Sc3InZr2N6 (P-3m1) | DFT (r2SCAN) | net magnetization: 0.00 Bohr magnetons per atom
monoclinic Ag3RhF6 (C2/m, No. 12) | hybrid DFT (HSE06) | computed E_g (direct): 2.68 eV
cubic Sm3Sb5O12 (I-43m, No. 217) | hybrid DFT (HSE06) (remark: 4f levels left out) | computed energy band gap: 4.26 eV
tetragonal VFe5CoPd (P4/mmm, No. 123) | DFT (r2SCAN) | bulk elastic modulus: 170 GPa
tetragonal KB5C (P4mm, No. 99) | DFT (r2SCAN) | mean atomic volume: 10.0 Å³/atom
ScHf2NbGe8 (Imm2) | RPBE | DFT-RPBE adsorption energy E_ads of H: -0.04 eV
orthorhombic RaRhAl4 (Pmma, No. 51) | DFT-PBEsol | mean atomic volume: 21.8 Å³/atom
Ba3PO2N2H (C2/c) | G0W0@r²SCAN | bandgap calculated with G0W0: 4.26 eV
tetragonal BaAu2O4 (I4_1/a, No. 88) | an optimally tuned hybrid (PBE-based, with a spin-orbit correction) | computed E_g,dir − E_g,fund (OT hybrid functional): 0.01 eV
tetragonal LiGaBr4 (I-4, No. 82) | hybrid DFT (HSE06) | computed energy band gap: 5.03 eV
monoclinic GeAs2O5 (P2_1, No. 4) | DFT (r2SCAN) | mean atomic volume: 16.8 Å³/atom
trigonal Zr2Au2N (P-3m1, No. 164) | DFT (r2SCAN) | computed energy band gap: 0.00 eV